{"formula": "In4NPAs2", "sg": "P-4m2", "xc": "GFN1-xTB (tight binding)", "remark": "without LO-TO splitting", "highest Γ-point phonon frequency [cm-1]": 370}